Simulation summary

DFT (r2SCAN) predicts that N on O's site next to interstitial Li in alpha-quartz SiO2 in P3221 (charge 0) (remark: such values missed their lab check; the frozen core may make Si's shifts 10 to 20% too large) has an initial-state chemical shift of the silicon 2p binding energy for one atom 1.9 Å from the centre of the defect, referenced to the perfect lattice of -0.89 eV, an initial-state chemical shift of the silicon 2p binding energy for one atom 2.1 Å from the centre of the defect, referenced to the perfect lattice of -1.10 eV, an initial-state Si 2p core-level binding-energy shift relative to the perfect crystal (single atom 3.4 Å from the defect center, lower value of the 2 inequivalent sites at that distance) of 0.05 eV, an initial-state ΔE$_{B}$(Si 2p) w.r.t. perfect crystal (one atom at r = 3.4 Å from defect center, higher-valued of 2 site types at this r) of 0.50 eV and an initial-state chemical shift of the silicon 2p binding energy for one atom 3.6 Å from the centre of the defect, referenced to the perfect lattice of 0.31 eV.

DFT (r2SCAN) predicts that S on Si's site next to interstitial N in diamond cubic Si in Fd-3m (charge +1) (remark: such values missed their lab check; one k-point can split like atoms by about 0.3 eV; the frozen core may make Si's shifts 10 to 20% too large) has an initial-state chemical shift of the silicon 2p binding energy for one atom 4.1 Å from the centre of the defect, referenced to the perfect lattice of 1.16 eV, an initial-state Si 2p core-level binding-energy shift relative to the perfect crystal, averaged over 2 atoms 4.3 Å from the defect center of 0.41 eV, an initial-state chemical shift of the silicon 2p binding energy for one atom 4.5 Å from the centre of the defect, referenced to the perfect lattice of 0.13 eV, an average initial-state Si 2p core-level shift (CLS, binding-energy scale) from pristine bulk for 2 atoms in the shell 4.9 Å from the defect center, lower in value of the shell's 2 environments of -0.08 eV, a mean Si 2p BE shift vs. defect-free bulk in the initial-state approximation (2 atoms 4.9 Å from the defect centre, higher-valued of 2 groups at this distance) of 0.40 eV and an initial-state chemical shift of the silicon 2p binding energy for one atom 5.6 Å from the centre of the defect, referenced to the perfect lattice of 0.18 eV.